{"compound": "Cu5Pd2Pt2", "space_group": "P-1", "method": "r2SCAN meta-GGA", "imaginary part of the interband dielectric function at 3 eV": 11, "imaginary part of the interband dielectric function at 5 eV": 5.4}
{"compound": "Pt7Sn2Sr3", "space_group": "R-3m", "method": "r2SCAN meta-GGA", "imaginary part of the interband dielectric function at 3 eV": 9.7, "imaginary part of the interband dielectric function at 5 eV": 5.7}